At the GGA-PBEsol level, K2NiF4-type Ba2ZrO4 (ε_[001] = +3%, uniaxial) shows a strong-absorption onset (α = 10 μm⁻¹) of 4.121 eV, an optical reflectivity at a wavelength of 589 nm of 14.96 %, a 589 nm refractive index of 2.262, an Im(ñ) at 589 nm of 0.000, a 193 nm refractive index of 2.168 and an Im(ñ) at 193 nm of 1.093.